DFT results

Calculations on an O atom (bonded to 2 Ga and 1 Zn; 2.88 Å from the defect) at an O vacancy (charge 0; the missing O was bonded to 1 Ga and 2 Zn; nearest metals Ga at 1.4 Å, Zn at 1.6 Å, Zn at 2.4 Å, Zn at 3.2 Å and In at 3.5 Å) in low-density a-InGaZnO$_{4}$ model with ρ = 5.24 g·cm⁻³ with HSE06 on r²SCAN geometries (remark: such values missed their lab check; a learned potential made the glass) yield a quadrupole coupling C_Q of ¹⁷O of 4.93 MHz.